Calculated properties

We ran r²SCAN on CsHg$_{2}$F$_{8}$ (Immm) and found that its N(E$_{F}$) including spin-orbit coupling is 0.21 per eV per atom.
When ScNbSnC (P63mc) is calculated with r²SCAN, the N(E$_{F}$) including spin-orbit coupling is 0.41 per eV per atom.
We ran r²SCAN on AcRh$_{2}$Sn (R-3m) and found that its N(E$_{F}$) including spin-orbit coupling is 0.47 per eV per atom.
We ran r²SCAN on Na2Au2Zn (Immm) and found that its N(E$_{F}$) including spin-orbit coupling is 0.29 per eV per atom.
When Cs$_{2}$HgZn$_{3}$F$_{12}$ (C2/m) is calculated with r²SCAN, the N(E$_{F}$) including spin-orbit coupling is 0.22 per eV per atom.
We ran r²SCAN on Ca$_{4}$RhAu (C2/c) and found that its N(E$_{F}$) including spin-orbit coupling is 0.51 per eV per atom.
We ran r²SCAN on TaNbW4 (C2/m) and found that its N(E$_{F}$) including spin-orbit coupling is 0.42 per eV per atom and its E$_{coh}$ with spin-orbit coupling is 7.46 eV/atom.
When TaNb$_{14}$Ir (Cmmm) is calculated with r²SCAN, the N(E$_{F}$) including spin-orbit coupling is 1.14 per eV per atom and the E$_{coh}$ with spin-orbit coupling is 6.54 eV/atom.
When Ba4Bi3MgO12 (Im-3m) is calculated with r²SCAN, the N(E$_{F}$) including spin-orbit coupling is 0.08 per eV per atom.
When Ta2Ru3Ga (Cmmm) is calculated with r²SCAN, the N(E$_{F}$) including spin-orbit coupling is 0.56 per eV per atom.
We ran r2SCAN+rVV10 on Zr2Te2Se (P-3m1) and found that its N(E$_{F}$) including spin-orbit coupling is 0.34 per eV per atom.
We ran r²SCAN on MgHf$_{4}$In$_{5}$ (P4/mmm) and found that its N(E$_{F}$) including spin-orbit coupling is 0.47 per eV per atom.
When Ti$_{3}$Rh$_{2}$Pt (P4/mmm) is calculated with r²SCAN, the N(E$_{F}$) including spin-orbit coupling is 0.90 per eV per atom and the E$_{coh}$ with spin-orbit coupling is 5.77 eV/atom.
We ran r²SCAN on MgMn$_{6}$Sn$_{6}$ (P6/mmm) and found that its N(E$_{F}$) including spin-orbit coupling is 0.41 per eV per atom.
When Y$_{5}$Ga$_{2}$Te (I4/mcm) is calculated with r²SCAN, the N(E$_{F}$) including spin-orbit coupling is 0.69 per eV per atom.
We ran r2SCAN+rVV10 on La$_{4}$BiTe$_{3}$ (Cmmm) and found that its N(E$_{F}$) including spin-orbit coupling is 0.56 per eV per atom.